Simulation summary

A surface Y atom (bonded to 6 O; 1.0 Å below the surface's top heavy atom; one of 4 alike) of C-type (bixbyite) Y₂O₃(111) without adsorbates was studied in PBEsol ΔSCF on r2SCAN+rVV10 geometries (remark: its lab check passed, but had no case like this; less sure for a transition metal in a compound), where its core-level Y 3d5/2 binding-energy shift (relative to the substrate's own line) equals -0.33 eV. A Y atom (bonded to 15 C) of gaseous tris(methylcyclopentadienyl)yttrium (Y(MeCp)3) (isolated molecule) was studied in HSE06 ΔSCF on r2SCAN+rVV10 geometries (remark: its lab check passed, but lacked some of these elements; less sure for a transition metal in a compound), where its core-level Y 3d5/2 binding-energy shift (relative to Y bonded to 15 C in gaseous YCp3) equals -0.30 eV.